Task: estimate the LDA result for Hf4OsRuTi2 (P4/mmm, No. 123) (remark: doubtful: it includes the strain energy of another functional's geometry).
Answer: alloy formation enthalpy from the P4/mmm parent compounds Hf2TiRu and Hf2TiOs -1.509 meV/atom

Task: estimate the SevenNet-l3i5 (machine-learned potential) result for Hf8OsRu3Ti4 (I4/mmm, No. 139) (remark: doubtful: the cell and its end members may not have kept one structure).
Answer: alloy formation enthalpy from the P4/mmm parent compounds Hf2TiRu and Hf2TiOs -0.756 meV/atom